Simulation summary

* monoclinic hafnium oxide, Si(Hf)-Li(i) pair, C1-symmetric defect with net charge -1: r2SCAN average distance between the defect Si atom and 2 neighboring O atoms 1.703 angstrom, average distance between the defect Li atom and 2 neighboring O atoms 1.947 angstrom, total magnetic moment (spin contribution) 0 μ_B